Compound & System & Functional & Remark & Ir 4f7/2 binding energy (referenced to the Fermi level, calibrated to one measured line) [eV] & Ir 4f7/2 chemical shift referenced to the substrate's own Ir 4f7/2 line [eV] \\
\hline
Ir(111)-(2×2) with 0.25 ML of O in fcc sites & surface Ir atom (bonded to O and 9 Ir, and to Co of the adsorbate; 1.1 Å below the adsorbate-free surface's top heavy atom) beside reacted CoCp(CO)2 (split into C6H5CoO (on Ir) and CO (on Ir)), coverage 0.98 per nm² & RPBE ΔSCF on r2SCAN+rVV10 geometries & its lab check passed, but had no case like this; other products may be lower & 60.84 & 0.03 \\